Formula	Space group	Functional	Remark	Energy of mixing from Sr2CaSnTe4 and Sr2CaGeTe4 in the P2/m structure [meV/atom]
Ca2 Ge1 Sn1 Sr4 Te8	C2/m, no. 12	vdW-DF	doubtful: it includes the strain energy of another functional's geometry	1.687